First-principles data

| compound | symmetry | system | method | remark | electron affinity (EA) [eV] |
|---|---|---|---|---|---|
| SnPbSSe | P3m1 | (11$\bar{2}$0) facet, film thickness 8.1 Å | HSE03 | doubtful: the cells may differ in a second way, such as a distortion that only some of them made, so their differences needn't come from the stated change | 3.68 |
| Bi$_2$Sb$_2$Te$_5$Se | Cm | (010) facet, film thickness 6.4 Å | GGA-PBE | - | 4.25 |
| MgZnS$_2$ | R3m | (11$\bar{2}$0) facet, film thickness 7.8 Å | GGA-PBEsol | - | 3.41 |
| TiSiO4 | Cmmm | (100) surface, 9.4 Å film | PBEsol+U | - | 6.33 |